AlCo2Mn (Fm-3m, cubic)
functional: v2-sregTM
average DOS within approximately ±0.2 eV of the Fermi level: 0.490 states/eV per atom
average electron speed at the Fermi level: 1.699 10⁵ m/s
spin polarization around the Fermi energy: 86.98 %
largest single-site spin moment (m_max): 2.594 μB